First-principles data

Within HSEsol, Rb2AlS2I (Cmmm, orthorhombic) is found to have a calculated min. direct gap of 4.14 eV, a mass density of 2.82 g cm⁻³ and a signed distance to the hull of all other phases (positive above) of 52 meV atom⁻¹.
Within DFT-HSE06, CaVSiO5 (Cc) is found to have a calculated min. direct gap of 2.73 eV.
RbNiO2 (Pna21, orthorhombic) was studied in r²SCANh, where its calculated min. direct gap equals 2.51 eV and its mass density equals 4.55 g cm⁻³.
Within DFT-HSE06, Ba2YPaO6 (Fm-3m, cubic) is found to have a calculated min. direct gap of 5.56 eV.
MgS2 (Pbca, orthorhombic) was studied in DFT-r2SCAN, where its calculated min. direct gap equals 2.57 eV.
MgZnSe2 (I-42d) was studied in DFT-HSE06, where its calculated min. direct gap equals 2.97 eV, its mass density equals 4.15 g cm⁻³ and its signed distance to the hull of all other phases (positive above) equals 12 meV atom⁻¹.
Rb4BiSnI3 (P-3m1, trigonal) was studied in DFT-HSE06, where its calculated min. direct gap equals 0.51 eV.
Within DFT-HSE06, Mg4TlSb3 (P4/mmm, tetragonal) is found to have a calculated min. direct gap of 1.26 eV.
NaLi2P (Fm-3m, cubic) was studied in DFT-HSE06, where its calculated min. direct gap equals 3.20 eV.
Na2PtO2F2 (Pbam, orthorhombic) was studied in DFT-HSE06, where its calculated min. direct gap equals 3.04 eV.
ZnHfN2 (I-42d, tetragonal) was studied in DFT-HSE06, where its calculated min. direct gap equals 3.80 eV.
Within r²SCANh, HgSi2O5 (C2, monoclinic) is found to have a calculated min. direct gap of 5.15 eV, a mass density of 4.19 g cm⁻³ and a signed distance to the hull of all other phases (positive above) of 48 meV atom⁻¹.
Within r²SCANh, ordered Mg0.75Zn0.25Se (P-43m, cubic) is found to have a calculated min. direct gap of 3.38 eV, a mass density of 3.73 g cm⁻³ and a signed distance to the hull of all other phases (positive above) of 16 meV atom⁻¹.
Within DFT-HSE06, cadmium carbodiimide (CdCN2) (R-3m, rhombohedral) is found to have a calculated min. direct gap of 3.71 eV.
thallium tantalum selenide (Tl3TaSe4) (P-43m, cubic) was studied in HSEsol, where its calculated min. direct gap equals 3.85 eV, its mass density equals 3.90 g cm⁻³ and its signed distance to the hull of all other phases (positive above) equals 65 meV atom⁻¹.
Within DFT-HSE06, tetragonal barium metatitanate (P4mm, tetragonal) is found to have a calculated min. direct gap of 3.69 eV. In the lab, BaTiO3 (P4mm) shows a smallest direct gap of 3.05 eV (298 K, optical absorption).